Computed values

Formula	Symmetry	Method	B$_{0}$ [GPa]
AsTeCl	P6$_{3}$mc, #186	DFT (LDA)	35